Ge1 Li2 O6 Te1 (R3) was studied in r2SCAN+rVV10, where its enthalpy of formation equals -1.80 eV atom⁻¹.

Within r2SCAN+rVV10, Cs2 Pb5 Pd1 (I4/mcm) is found to have an enthalpy of formation of -0.25 eV atom⁻¹.

RbCoF4 (C2/c) was studied in r2SCAN+U, where its enthalpy of formation equals -2.52 eV atom⁻¹.

Within DFT-PBEsol, LaCu2O4 (I41/a) is found to have an enthalpy of formation of -1.68 eV atom⁻¹.